First-principles data

The band of the bend of OH bonded to Si (mixed with the Si-O stretch of OH bonded to Si; motion of the slab's own bonds; the 3rd highest in wavenumber of 3 such; one mode per cell) at the reacting site after the step Ta-O-H* + HfCl4 → Ta-O-HfCl3* + HCl (earlier: TaCl5 binds at O-H and loses Cl as HCl, then H2O replaces the grafted group's Cl with OH, releasing HCl (four times)) on low-cristobalite SiO$_{2}$(101) (single-silanol coverage: 4.9 nm⁻²) (A$_{cell}$ = 1.6 nm²) was studied in DFT (PBEsol) (remark: such values missed their lab check in r2SCAN+rVV10; the product may have lower forms), where its band position (harmonic approximation) equals 862 cm⁻¹.